First-principles data

* Si(001) 2×1 surface without co-adsorbates, reaction AsH* → As* + H* (decomposition of an adsorbed fragment; the group's H moves to a surface Si atom that is two bonds from its site) bridging the two atoms of one dimer (Si and Si), lateral cell area of 2.36 nm²: r2SCAN+rVV10 lower bound on the transition state's imaginary frequency 661 cm-1